When the C–H complex (C_N–Hᵢ) in wurtzite AlN [P6₃mc] (charge +1, spin 1/2, about Cs symmetry, nucleus: Al with 3 N at 1.83 to 1.88 Å, 1 H at 1.97 Å and 1 C at 2.03 Å, 2.03 Å from the atom with the most spin, mean of 2 alike) is calculated with PBEsol on HSE06 geometries (remark: the isotropic part lacks core polarization), the ²⁷Al Fermi contact coupling A_iso is -12.6 MHz and the axial hyperfine coupling constant b of ²⁷Al with A∥ = a + 2b is 2.58 MHz.